Formula & Case & Method & Remark & a_iso(²⁷Al) [MHz] & ²⁷Al dipolar hyperfine coupling b (A_∥ = a_iso + 2b) [MHz] \\
\hline
wurtzite AlN & Hf–Si defect pair (Hf_Al–Si_Al), charge +1, spin 1/2, about C1 symmetry, nucleus: Al with 4 N at 1.87 to 1.90 Å, 3.03 Å from the atom with the most spin & DD-PBE0 on HSE06 geometries & sensitive to the k-mesh; the isotropic part lacks core polarization & 38.5 & -0.34 \\